DFT results

Task: estimate the GFN1-xTB (tight binding) result for a neutral Pd vacancy in Pd [I4/mmm] ((001) biaxial strain ε = +1%, 27-atom cell, relative to the pure elements) (remark: doubtful: it relaxed to a cell whose proportions differ from the given one's by over 8%).
Answer: formation energy 0.88 eV
Experiment gives Pd (fcc, Fm-3m) a vacancy formation energy of 1.85 eV.

Task: estimate the DFT (LDA) result for the (100) surface of monoclinic NaNiO₂ (7.5 Å thick film).
Answer: density of states within about 0.2 eV of the Fermi level 0.314 states/eV per atom, spin polarisation near the Fermi level -33.78 % and largest spin moment on one atom 0.708 μB

Q: What does DFT-PBE give for In3GaP4 [P-43m]?
A: The density is 4.474 g/cm³, the mean distance to the nearest neighbour is 2.477 Å, the lattice constant a is 5.845 Å, the mean distance from In to its 4 nearest neighbours is 2.570 Å and the mean distance from Ga to its 4 nearest neighbours is 2.421 Å.

Task: estimate the DFT-PBEsol result for the (010) surface of CoFe [Cmmm] (15.9 Å film).
Answer: density of states within about 0.2 eV of the Fermi level 0.927 states/eV per atom, spin polarisation near the Fermi level -62.65 % and largest spin moment on one atom 2.788 μB